Simulation summary

## Cl on an interfacial Si site (coincidence interface, Si-terminated CoSi₂(111) / β-Si₃N₄(0001)), one solute atom per 0.49 nm², matched at 4:1 surface cells, rotated by 0°, Si3N4 strained by -1.2% and -1.2%
DFT-r2SCAN results
remark: not checked against measurements; an idealized interface, with no sites tried inside the Si3N4; the fracture surfaces are metastable
ΔE_FS of a substitutional solute, bulk CoSi₂ site to CoSi₂ fracture surface (negative if bound): -3.41 eV

## gaseous HfCp2F2⁻, doublet, anion of: bis(cyclopentadienyl)difluorohafnium
ωB97X-D3(BJ) results
remark: more diffuse functions might bind the anion more; the ion is at best metastable
energy of zero-point vibrations: 4.640 eV

## amorphous 1:2:1 indium-gallium-zinc oxide, O atom (bonded to 2 Ga and 1 Zn; 2.77 Å from the defect) (the lower in shift of 2 such) at an O vacancy holding one H (charge -1; as H on metal; the missing O was bonded to 1 In, 1 Ga and 1 Zn; nearest metals Ga at 1.7 Å, In at 2.1 Å, Zn at 2.5 Å, Ga at 2.9 Å and Ga at 3.1 Å)
DFT-r2SCAN results
remark: not checked against measurements; a learned potential made the glass; it may ionize in a larger cell; metals trap two of the electrons, and in HSE06 such forms are almost never as stable as charge +1; without the cell's charged background, about 0.2 eV higher per unit of positive charge; with the core hole its sign may differ
initial-state oxygen 1s core-electron binding energy minus its mean value in the film without defects: -0.10 eV
defect-induced initial-state shift in the O 1s binding energy of the same atom: 0.08 eV

## shorted MIM capacitor with a wurtzite ZnO(0001) dielectric and Rh(111) electrodes, 8 cation planes thick, fcc Rh strained to fit the film, abrupt single-domain model
LDA on r2SCAN+rVV10 geometries results
remark: the same calculation in r2SCAN+rVV10 missed its lab check; carriers spilled into the film in r2SCAN+rVV10, so barriers and fields reflect a pinned band edge, not the interface; includes any change in the interface's bonding
n-type SBH difference between polarization states (away from minus toward the electrode): -0.65 eV

## monoclinic HfO₂, F–C complex (FO–CO), in its lowest form at each charge
DFT-HSE06 results
remark: not checked against measurements
lowest principal value of the elastic dipole tensor for q = -1, E_F = E_VBM (positive = expansive): 5.7 eV
intermediate principal value of the force dipole tensor (elastic dipole, positive for dilation of the crystal) in the -1 charge state, E_F at the valence band top: 6.5 eV
largest elastic dipole eigenvalue at charge -1, Fermi energy at the valence-band maximum (positive if the lattice expands): 12.8 eV

## (101)-oriented α-cristobalite SiO₂ with 4.9 single surface silanol groups per square nanometer, etch step (*NH)SiF3 + HF(g) + H2O(g) → *NH2 + H2O(g) + SiF4(g) (HF breaking the last Si-N back bond, with H2O as the proton's relay), 1.63 nm² cell
r2SCAN+rVV10 results
pre-reaction highest occupied energy level of the slab with respect to vacuum: -7.82 eV
energy of the lowest unoccupied state of the initial slab, referenced to vacuum: -1.64 eV
vacuum-aligned highest occupied level of the product slab, free of gaseous products: -7.46 eV
lowest unoccupied energy level of the slab relative to vacuum after the reaction step and removal of any gaseous product: -1.42 eV

## rutile TiO2 with 1 Gd for Ti and 1 F for O in 8 formula units, lowest arrangement found, stress-free, space group P1, the ideal rutile cell's axes a ≤ b, single domain at 0 K and fixed strain
DFT-PBEsol results
remark: the same calculation in r2SCAN+rVV10 missed its lab check; the cell is polar, so this may be a frozen ferroelectric's response; undoped rutile TiO2 comes out much too soft
static relative permittivity ε_r (lowest principal value): 16.8
intermediate principal static dielectric constant: 50.8
highest principal value of the static permittivity tensor: 59.0

## amorphous In-Zn oxide (In:Zn = 1:3), Zn atom (bonded to 5 O; 3.12 Å from the defect) at an O vacancy holding two H (charge 0; as two H on metals; the missing O was bonded to 1 In and 3 Zn; nearest metals Zn at 1.9 Å, Zn at 2.1 Å, Zn at 2.2 Å, In at 2.3 Å and Zn at 3.0 Å)
LAK on r2SCAN geometries results
remark: such values missed their lab check; a learned potential made the glass
⁶⁷Zn quadrupolar coupling constant C_Q: 36.2 MHz

## gas-phase H₂ activation by Cu(acac) leading to the oxidative addition product CuH₂(acac), acac: acetylacetonate
ωB97X-D3(BJ) results
Hirshfeld stockholder charge of the first reactant's copper atom: 0.41 e
d(H–H) of the reacting bond in the second reactant: 0.76 Å
Mayer bond order of the reacting H–H bond in the second reactant: 1.00

## Si(100)-(2×1), with one H on each dimer atom, band of the rock of CH3 bonded to Al (the 3rd highest in wavenumber of 3 such; one mode per cell) at the reacting site after the step Si-H* + AlMe3 → Si-AlMe2* + CH4, 1.2 nm² cell
DFT-PBEsol results
remark: the product may have lower forms
harmonic normal-mode frequency: 525 cm⁻¹

## TiCl₄ adsorbed on the silicon-terminated (021) face of the C49 polymorph of TiSi₂ (a axis shortest, b axis longest)
r2SCAN+rVV10//rev-vdW-DF2 results
remark: the same calculation in rev-vdW-DF2 missed its lab check
E_ads (negative if bound): -0.45 eV
formation energy (reference species: Ti(s), HCl(g), H₂(g)): -5.49 eV

## low-density amorphous InGaZnO₄ (5.24 g/cm³), 10 non-hydroxyl O atoms (those within 4 Å of the defect) at interstitial H (charge -1; as a hydroxyl; nearest metals Zn at 2.7 Å, In at 2.8 Å, Ga at 2.8 Å, In at 3.0 Å and Zn at 3.1 Å)
DFT-r2SCAN results
remark: not checked against measurements; a learned potential made the glass; metals trap two of the electrons, and in HSE06 such forms are almost never as stable as charge +1; includes a lasting rearrangement of the glass; without the cell's charged background, about 0.2 eV higher per unit of positive charge
mean initial-state chemical shift in O 1s binding energy with respect to the same sites in the defect-free host: -0.10 eV